| Compound | Space group | Functional | Shortest distance from O to its first shell of neighbours [Å] | Longest distance from O to its first shell of neighbours [Å] |
|---|---|---|---|---|
| BiSb₃O₈ | C2, No. 5 | r2SCAN | 1.977 | 2.206 |